Calculated properties

Task: estimate the Boltzmann equation in r2SCAN result for Y2CuGe4O12 (No. 2) (remark: without scattering by spins).
Answer: ratio of the best direction's lattice thermal conductivity to the worst's at 300 K by the Boltzmann equation in r2SCAN 1.45, lattice thermal conductivity in its worst direction at 300 K by the Boltzmann equation in r2SCAN 3.26 W/(m K) and mean lattice thermal conductivity in r2SCAN at 300 K 4.07 W/(m K)

Q: What does Boltzmann equation in r2SCAN give for Ba3Fe3TaSi2O14 (P321) (remark: without scattering by spins)?
A: The ratio of the best direction's lattice thermal conductivity to the worst's at 300 K by the Boltzmann equation in r2SCAN is 1.61, the lattice thermal conductivity in its worst direction at 300 K by the Boltzmann equation in r2SCAN is 1.72 W/(m K) and the mean lattice thermal conductivity in r2SCAN at 300 K is 2.07 W/(m K).